Simulation summary

Q: What does M05 give for Li2ScO6I [R-3, No. 148] (at p = 8 GPa)?
A: The computed Eg (direct) is 6.272 eV.

Q: What does DFT (LDA) give for CaMgSi [P63mc, No. 186]?
A: The mean density of states in a window of roughly ±0.2 eV centred on EF is 0.110 states/eV per atom.